Computed values

We ran r²SCAN on a neutral Sn vacancy in NiAgSn2 (space group P-3m1) (Sn-rich) and found that its energy of formation is 2.02 eV. When neutral Vac_Au in tetragonal Eu₂AuPb (space group P4/mmm) (Au-rich limit) is calculated with r²SCAN, the energy of formation is 1.74 eV.